{"formula": "Co", "sg": "P63/mmc", "case": "(10-10) surface, unreconstructed, terrace ending in a close pair of planes", "xc": "RPBE on rescaled PBEsol geometries", "remark": "not checked against measurements", "γ_surf [J m-2]": 2.00, "experimental value": "Co (Fm-3m): mean surface energy = 2.282 J/m² (high temperature, near melting point)"}
{"formula": "HfZrO4 (HZO)", "sg": "Pc, no. 7", "case": "W–Ga complex (W(Hf)–Ga(Hf)), polar orthorhombic phase, Hf and Zr in alternate (001) planes, charge 0, spin 1/2, about C1 symmetry, nucleus: Ga with 6 O at 1.93 to 2.25 Å, part of the defect, 3.71 Å from the atom with the most spin", "xc": "hybrid DFT (HSE06)", "remark": "the isotropic part lacks core polarization", "⁶⁹Ga isotropic hyperfine coupling [MHz]": -0.76, "⁶⁹Ga anisotropic hyperfine parameter b (A∥ = a + 2b) [MHz]": 0.32}
{"formula": "monoclinic zirconium dioxide", "sg": "P21/c, no. 14", "case": "Si–Hf complex (Si(Zr)–Hf(Zr)), charge -1, spin 1/2, about C1 symmetry, nucleus: O with 1 Si at 1.69 Å and 2 Zr at 2.15 Å, 1.69 Å from the atom with the most spin", "xc": "hybrid DFT (HSE06)", "¹⁷O principal hyperfine coupling constant (smallest in magnitude) [MHz]": -22.6, "¹⁷O A-tensor eigenvalue of intermediate magnitude [MHz]": -23.3, "oxygen-17 hyperfine interaction tensor eigenvalue farthest from zero [MHz]": -47.3, "core-polarization contribution to the ¹⁷O isotropic hyperfine coupling constant [MHz]": 5.92}
{"formula": "unsupported (011) nanosheet comprising 8 cationic layers of orthorhombic Pca21-HfO2", "case": "polar axis c, at -1.5% biaxial strain, with 1 × (OH⁻ added on the positive face and H⁺ added on the negative face) per 36 Å² cell", "xc": "HSE06 on r2SCAN+rVV10 geometries", "remark": "not checked against measurements; the bare film is only metastable; sensitive to the arrangement of H", "ionization energy shift with respect to the bare film (referenced to the bulk band edge, average of both faces) [eV]": 0.12}
{"formula": "α-cristobalite SiO2(101) with 4.9 single silanols per nm²", "case": "band of the O-H stretch of OH bonded to Hf and Si (one mode per cell) at the reacting site before the step O-HfCl(OH)2* + H2O → O-Hf(OH)3* + HCl (earlier: HfCl4 binds at O-H and loses Cl as HCl, then H2O replaces the grafted group's Cl with OH, releasing HCl (twice)), 1.6 nm² cell", "xc": "r2SCAN+rVV10", "remark": "not checked against measurements", "infrared intensity per cell for polarization perpendicular to the surface [km/mol]": 12}
{"formula": "N vacancy with 2 H atoms added near the interface between Si3N4 and Si(001)", "case": "0.3 Å into the amorphous Si3N4 from interface 1", "xc": "HISS", "remark": "one site in one model; the carrier is trapped on other atoms nearby; the defect moves or rebonds away from this site; the passivant doesn't stay bonded at the defect; a nearby site is lower; a lower state of another sort isn't counted; includes a wider rearrangement of the stack; not checked against measurements", "E_b relative to 2 free H atoms (positive if bound), at fixed charge q = 0 [eV]": 6.53}
{"formula": "beta-Si3N4", "sg": "P63/m", "case": "Hf on Si's site next to a vacancy of N, on the N site with 3 Si neighbours at a mean 1.74 Å, net spin 0 μB at charge -1 and 1 μB at charge -2, in a metastable form at charge -1", "xc": "DD-r2SCAN", "remark": "such values missed their lab check", "full width at half maximum of the emission band at 0 K for electron capture at charge -1 [eV]": 0.50, "full width at half maximum of the emission band at 0 K for hole capture at charge -2 [eV]": 0.51}
{"formula": "the reaction Ru(C6H6)(chd)* → Ru(cyclo[CCHCHCHCHCH])(chd)* + H* on Ru(10-15) precovered with 11.8 H per nm²", "case": "1.69 nm² cell, chd: 1,3-cyclohexadiene", "xc": "harmonic transition-state theory on rev-vdW-DF2", "remark": "this method missed its lab check on clean surfaces' barriers; an adsorbate's ring lies on the surface, and has nearly left its metal; may be too fast, as any rise to the separated fragments isn't counted", "decadic logarithm of the forward rate coefficient in s⁻¹ at 200 °C": 6.3, "decadic logarithm of the forward rate coefficient in s⁻¹ at 300 °C": 7.5, "decadic logarithm of the forward rate coefficient in s⁻¹ at 400 °C": 8.4}
{"formula": "bare Si(111)-2×2 with adatoms", "case": "band of the Si-Si stretch of SiH bonded to two Cl and Si (mixed with the symmetric Si-Cl stretch of Cl bonded to Si; motion of the slab's own bonds; one mode per cell) at the reacting site after the step SiH2Cl2(g) → SiHCl2* + H* (at an adatom and the nearest rest atom (bare Si and bare Si)), 1.5 nm² cell", "xc": "DFT-PBEsol", "remark": "not checked against measurements; the product may have lower forms; less sure, as it couples to atoms that were held", "infrared intensity per cell for polarization perpendicular to the surface [km/mol]": 16}
{"formula": "amorphous oxide of In and Ga in the atomic ratio 1:1", "case": "O atom (bonded to 1 In and 2 Ga; 3.63 Å from the defect) at interstitial H (charge +1; as a hydroxyl; nearest metals Ga at 2.4 Å, Ga at 2.7 Å, In at 2.8 Å, In at 2.8 Å and In at 2.8 Å)", "xc": "DFT (r2SCAN)", "remark": "such values missed their lab check; a learned potential made the glass", "¹⁷O quadrupolar coupling constant C_Q [MHz]": 3.98, "electric field gradient asymmetry parameter": 0.47}
{"formula": "intergranular diffusion of Ru along the Σ9 (221)[1-10] symmetric tilt boundary in fcc Rh", "xc": "DFT-PBEsol", "remark": "the same calculation in r2SCAN missed its lab check", "ΔE_sub of Ru relative to the most stable Ru state there [eV]": 0.00, "relative energy of the substitutional Ru–vacancy pair on Rh sites, referenced to the most stable Ru state there [eV]": 1.62, "interstitial or interstitialcy Ru defect energy, with the most stable Ru state there as zero [eV]": 2.17}
{"formula": "amorphous oxide of In and Zn in the atomic ratio 1:2", "case": "Zn atom (bonded to 4 O; 3.75 Å from the defect) at an O vacancy holding one H (charge +1; as H on metal; the missing O was bonded to 2 In and 1 Zn; nearest metals Zn at 1.8 Å, In at 2.0 Å, In at 2.3 Å, In at 3.2 Å and Zn at 3.5 Å)", "xc": "LAK on r2SCAN geometries", "remark": "such values missed their lab check; a learned potential made the glass", "⁶⁷Zn NMR quadrupolar coupling parameter C_Q [MHz]": 19.4}
{"formula": "Si0.5Ge0.5(100)-(2×1):H (one H per dimer atom)", "case": "etch step (*Si)GeF3 + HF(g) → *SiH + GeF4(g) (HF breaking the last Ge-Si back bond; once the site has reacted with 2 HF), at the Ge that starts bonded to F at 1.73, F at 1.75, F at 1.75 and Si at 2.39 Å, whose 2.39 Å bond breaks, 1.22 nm² cell", "xc": "r2SCAN+rVV10", "remark": "one random arrangement of the alloy", "Ge-F distance at the transition state (a bond that the reaction forms) [Å]": 2.00, "Si-H distance at the transition state (a bond that the reaction forms) [Å]": 1.76, "scissile F–H bond length in the transition structure [Å]": 1.32, "scissile Ge–Si bond length in the transition structure [Å]": 2.68, "transition-state imaginary frequency ν‡ (lower limit) [cm-1]": 1066}
{"formula": "bare bixbyite Y2O3(111) surface", "case": "reaction Y* + 3 HCl(g) + 2 CH3CN(g) → Y vacancy holding 3 H + YCl3(CH3CN)2(g) at a top Y atom (originally bonded to 5 O), 1.94 nm² cell", "xc": "rev-vdW-DF2//r2SCAN+rVV10", "remark": "not checked against measurements", "overall ΔE per removed atom [eV]": -2.22}
{"formula": "Ga2O3 in the amorphous phase", "case": "O atom (bonded to 4 Ga; 2.57 Å from the defect) at interstitial H (charge +1; as a hydroxyl; nearest metals Ga at 2.4 Å, Ga at 2.4 Å, Ga at 2.6 Å, Ga at 2.7 Å and Ga at 3.4 Å)", "xc": "DFT (r2SCAN)", "remark": "not checked against measurements; a learned potential made the glass; without the cell's charged background, about 0.2 eV higher per unit of positive charge; with the core hole its sign may differ", "O 1s XPS binding energy shift (initial-state approximation) referenced to the mean of all O sites in the defect-free film [eV]": 1.63, "change in the atom's initial-state O 1s binding energy on introducing the defect [eV]": 0.32}
{"formula": "α-aluminum oxide", "case": "vacancy–Ge complex (V(O)–Ge(Al)), net spin 0 μB at charge +1 and 1 μB at charge 0", "xc": "DD-r2SCAN", "remark": "such barriers missed their lab check, and real ones can be far lower", "height of the crossing point above the initial-state minimum in the configuration coordinate diagram, electron capture at q = +1 [eV]": 0.75, "electron capture barrier from Marcus theory (initial charge state +1) [eV]": 0.52}
{"formula": "Ga(CH3)3/NiO(100) (clean surface)", "case": "coverage 0.73 per nm², intact", "xc": "RPBE-D3//r2SCAN+rVV10", "remark": "not checked against measurements; no Hubbard U", "adsorption energy, negative when adsorption is favourable [eV]": -1.28}
{"formula": "F-covered AlN(0001) (3 F per 4 topmost Al)", "case": "surface Al atom (bonded to 3 N, and to C of the adsorbate; 1.8 Å below the adsorbate-free surface's top heavy atom) beside reacted ZnEt2 (split into C2H5Zn (on F) and C2H5 (on Al)), coverage 1.00 per nm²", "xc": "HSE06 ΔSCF on r2SCAN+rVV10 geometries", "remark": "its lab check passed, but had no case like this; the slab has an unscreened polarization field; the slab's own field lowers the top's lines by roughly 0.55 eV against the substrate's; other products may be lower", "aluminum 2p3/2 core-electron binding energy shift (ΔCEBE) from the same level in the substrate [eV]": 0.50}
{"formula": "InP (indium(III) phosphide)", "sg": "F-43m, no. 216", "case": "Ga on P's site at the In core of the 90° Shockley partial, Burgers vector 1/6⟨112⟩, line along ⟨110⟩, glide plane (111), core structure: glide set, with the double-period reconstruction, one defect per 16.7 Å of line", "xc": "DFT (r2SCAN)", "nearest-neighbour distance of Ga in the bulk, charge state -1 [Å]": 2.56, "Lowdin charge of Ga, bulk defect in charge state -1 [e]": -0.45, "Hirshfeld μ(Ga), bulk site, charge state -1 [μB]": 0.24}
{"formula": "SiMe3(NMe2) adsorbed on fluorinated wurtzite ZnO(0001), with 5.6 bridging F per nm²", "case": "coverage 0.92 per nm², intact", "xc": "r2SCAN+rVV10", "remark": "the slab has an unscreened polarization field; a bond of the surface opens", "minimum N-Zn distance between adsorbate N and surface Zn [Å]": 2.13, "largest change in silicon-nitrogen bond length on adsorption [Å]": 0.105, "largest change in carbon-nitrogen bond length on adsorption [Å]": 0.042, "largest change in silicon-carbon bond length on adsorption [Å]": -0.018}
{"formula": "regular Ge-Ge bond plus O near the GeO2-on-Ge(001) interface", "case": "1.1 Å into the Ge from interface 1", "xc": "hybrid DFT (HSE06)", "remark": "one site in one model; not checked against measurements", "defect passivation energy with chemical potentials set by O2 molecules (Fermi energy at Ge midgap, negative if exothermic) [eV]": -2.30, "passivation ΔE (exothermic negative) for reaction with H2O giving off H2, Fermi level at gap center of germanium [eV]": 0.32}
{"formula": "second intermediate in the aqueous cleavage of the Hf-O bond of Hf(OH)3-OHf(OH)3 (a cluster model of HfO2) by oxalic acid", "case": "3 further explicit waters, etchant at 1 mol/L, a path on which the metal first binds the new group; at this point: with the bond whole and a new group other than water on the metal", "xc": "ωB97M-V/SMD//B3LYP-D4", "Wiberg bond index (WBI) for the Hf-O bond to the departing group": 0.53}
{"formula": "polar orthorhombic (Pca21) HfO2 with Y on 6.25% of the cation sites and compensating vacancies on 1.56% of the O sites", "case": "(111) film at +1% biaxial strain, one quasi-random Hf30Y2O63 cell, uniform polarization reversal through the tetragonal structure", "xc": "r2SCAN+rVV10", "remark": "not checked against measurements; the tetragonal structure is distorted", "ΔE_sw (switching barrier) [meV per formula unit]": 60.4, "total energy change on polarization reversal with the dopant configuration frozen [meV per formula unit]": 16.0, "P_s = ΔP/2 along the c axis [μC/cm²]": 46.8, "P_s along the film normal [μC/cm²]": 26.9}
{"formula": "amorphous oxide of In and Zn in the atomic ratio 2:1", "case": "O atom (of a hydroxyl; neighbours Zn at 2.11 Å (which has 4 O), In at 2.35 Å (6 O), In at 2.44 Å (6 O); H at 0.972 Å; 0.97 Å from the defect) at interstitial H (charge +1; as a hydroxyl; nearest metals Zn at 2.4 Å, In at 2.8 Å, In at 2.8 Å, In at 2.9 Å and In at 3.2 Å), 1 eV broadening, energy scale calibrated to ZnO's measured peak", "xc": "r2SCAN with a full core hole", "remark": "such values missed their lab check; a learned potential made the glass", "leading-edge position of the O K-edge XAS at σ_abs = 0.25 Mb [eV]": 533.22, "centre of gravity of the oxygen K-edge X-ray absorption spectrum over 528–548 eV [eV]": 538.91, "1st peak energy in O K-XANES (of 3 peaks) [eV]": 535.5, "energy of the 2nd of 3 peaks in the O K-edge XANES [eV]": 538.8, "energy position of peak 3 of 3 in the O K-edge absorption spectrum [eV]": 540.6}
{"formula": "an O vacancy with added 2 H near the interface of orthorhombic HfO2(100) on amorphous SiO2", "case": "0.3 Å into the orthorhombic HfO2 from interface 1", "xc": "DFT (r2SCAN)", "remark": "one site in one model; not checked against measurements", "binding energy (positive if bound) relative to 2 separate atoms of interstitial H 6.4 Å into the amorphous SiO2 (Fermi level at the CBM of orthorhombic HfO2) [eV]": -0.32}
{"formula": "amorphous multicomponent oxide with In, Ga and Zn cations in a mole ratio of 1:4:1", "case": "O atom (bonded to 3 Ga; 3.66 Å from the defect) at interstitial H (charge +1; as a hydroxyl; nearest metals Ga at 2.4 Å, Zn at 2.5 Å, Ga at 3.1 Å, Ga at 3.2 Å and Ga at 3.3 Å)", "xc": "LAK on r2SCAN geometries", "remark": "such values missed their lab check; a learned potential made the glass; includes a lasting rearrangement of the glass", "¹⁷O quadrupolar coupling constant C_Q [MHz]": 5.37}
{"formula": "elementary step CH2CH* + * → CH2* + CH* on Al-terminated Ni2Al3(10-11)", "xc": "RPBE//rev-vdW-DF2", "E_a from the adsorbed reactant [eV]": 1.07}
{"formula": "the reaction NbI5* → NbI4* + I* on Si-terminated NbSi2(10-12) precovered with 7.8 Cl per nm²", "case": "1.53 nm² cell", "xc": "harmonic transition-state theory on RPBE//rev-vdW-DF2", "remark": "the surface itself rearranges; the layer rearranges into a lower form than its reference; an adsorbed state may be short-lived; it may split as it lands; the layer has a lower arrangement that the search missed; counts from the reactant's rearranged layer; the top may be too high, as its layer is in a higher form than the reactant's; no saddle, as the path falls straight to the products; may be too fast, as any rise to the separated fragments isn't counted; the reactant is unbound in this method, so this means little", "decadic logarithm of the forward rate coefficient in s⁻¹ at 200 °C": 8.7, "decadic logarithm of the forward rate coefficient in s⁻¹ at 300 °C": 9.4, "decadic logarithm of the forward rate coefficient in s⁻¹ at 400 °C": 9.9}
{"formula": "amorphous oxide of Ga and Zn in the atomic ratio 1:5", "case": "Zn atom (bonded to 4 O; to 5 O without the defect; 3.92 Å from the defect) at an O vacancy (charge 0; the missing O was bonded to 2 Ga and 1 Zn; nearest metals Ga at 1.5 Å, Ga at 1.5 Å, Zn at 2.1 Å, Zn at 3.0 Å and Zn at 3.4 Å)", "xc": "HSE06 on r2SCAN geometries", "remark": "such values missed their lab check; a learned potential made the glass", "⁶⁷Zn NMR quadrupolar coupling parameter C_Q [MHz]": -35.2}
{"formula": "a Si dangling bond (backed by three C) near the interface of nitrided SiO2 on the polar faces of 4H-SiC", "case": "0.7 Å into the 4H-SiC from interface 1, the Si face, (0001), of 4H-SiC against nitrided SiO2, total charge 0, reaction: Si-H + HF → Si-F + H2", "xc": "HISS", "remark": "one path at one site in one model; not checked against measurements", "activation energy of the forward reaction [eV]": 1.88}
{"formula": "the aqueous cleavage of the Si-N bond of Si(NH2)(OH)2-NH2 (a cluster model of silicon nitride) by HF with H3PO4", "case": "3 further explicit waters, etchant at 1 mol/L, its parts already together, associative path", "xc": "ωB97M-V/SMD//B3LYP-D4", "remark": "this method missed its lab check", "E_elec(RC) rel. to isolated reactants [kJ mol⁻¹]": -81.5, "electronic energy ΔE of the first TS (formation of the silicon-oxygen bond) with the isolated reactants as zero [kJ mol⁻¹]": -72.8, "electronic energy of the first intermediate (adduct) relative to the separated reactants [kJ mol⁻¹]": -158.9, "electronic energy of the second transition state relative to the separated reactants (Si-F forms and 2 H transfers) [kJ/mol]": -110.7, "electronic energy ΔE of intermediate 2 (adduct) referenced to the free reactants [kJ mol⁻¹]": -187.4, "ΔE(TS3, Si–O cleavage) relative to isolated reactants [kJ mol⁻¹]": -131.0}
{"formula": "oxygen vacancy near the HfSiO4/Si(001) interface", "case": "7.1 Å into the amorphous HfSiO4 from interface 1, the upper (001) face of Si against HfSiO4, at a site bonded to 2 Hf + 1 Si", "xc": "hybrid DFT (HSE06)", "remark": "one site in one model; one charge is only metastable; a nearby site is lower; a lower state of another sort isn't counted; not converged with the cell's size; a lower structure may be missing; this method missed its lab check; includes rebonding", "offset ΔQ of the potential energy minima in the configuration coordinate diagram, +2/+1 [amu^½ Å]": 12.7}